NpBr4 (I41/amd), +1.5% biaxial strain in the (100) plane / DFT (PBEsol) / highest spin moment of any atom 3.088 μ_B / energy difference ΔE with respect to the unstrained lattice 2.944 meV atom⁻¹ / average of the two in-plane principal stresses (tension taken as positive) 1.027 GPa
plutonium oxide Pu2O3 (P-3m1, No. 164), +3.6% [11-20] uniaxial strain, lateral dimensions fixed / hybrid DFT (HSE06) (remark: doubtful) / theoretical E_gap 1.82 eV
NiPS3 (C2/m, No. 12) / DFT-LDA (remark: doubtful: the gap is so narrow that the bands may be inverted) / electron band mass 1.17 m₀
GeSn2S4Se2 (C2/m, No. 12) / r2SCAN+D3(BJ) / atomic volume 23.1 Å3/atom
Ta-V compound TaV7 (I4/mmm, No. 139) / HSE12s+SOC / electronic density of states near the Fermi level (within about 0.2 eV) 1.365 states/eV per atom
Pd2CuAuZn (Cmcm) / hybrid DFT (HSE06) / atomic volume 14.7 Å3/atom
La4IrSeS2 (P2/m, No. 10), under uniaxial strain of -1.2% in the [001] direction / DFT (r2SCAN) / atomic volume 26.9 Å3/atom
VClBr3 (Pmn21, No. 31), P = 1.5 GPa / rev-vdW-DF2 / atomic volume 28.3 Å3/atom
Hf2Co3Si (P63/mmc) / rMS-RPBEl / atomic volume 13.3 Å3/atom
Zr3Se2Te4 (P-3m1, No. 164), ε_biax = -2.25% in the (0001) plane, all other strains zero / r2SCAN+rVV10 / theoretical E_gap 0.00 eV
Sn2MgO3 (Pmn21), +1% biaxial strain in the (001) plane / BLYP (remark: doubtful) / electron band mass 0.54 m₀
Ag-Cu-Al compound AgCu2Al4 (R-3m, No. 166), P = 2 GPa / DFT (PBEsol) / atomic volume 14.5 Å3/atom